Computed values

beta-trisilicon tetranitride, defect pair of silicon-site boron and nitrogen-site oxygen, 3-fold Si-coordinated N site, mean distance 1.74 Å, total magnetic moment 1 μB for q = -1 and 0 μB for q = -2, metastable configuration for q = -2 / r2SCAN (remark: one charge is never the lowest (negative U); the pair isn't bound at some charges) / configuration-coordinate difference ΔQ between the q = -1 and q = -2 equilibrium geometries 2.22 amu^½ Å / ΔR_max between charge states -1 and -2 0.21 Å
orthorhombic TiSi₂ (titanium disilicide) (space group Fddd), free-standing (111) nanofilm (thickness 1.24 nm), axes labelled so that a is shortest and c longest, 20-layer slab, both surfaces Si-terminated, cut plane 0.28 Å above the next Si layer, 4.4 F atoms/nm² in an ordered overlayer on the upper surface / r2SCAN (remark: this method missed its lab check on elements' work functions) / mean work function φ (upper and lower surfaces) 5.16 eV